Formula; Case; Theory; Remark; Reaction energy for separately adsorbed reactants and products [eV]
reaction Al(acac)Cl2* → Al(acac)Cl* + Cl* on Al/Cu-terminated θ-CuAl2(101); acac: acetylacetonate; r2SCAN+rVV10//rev-vdW-DF2; this method puts whole depositions too far uphill; -0.60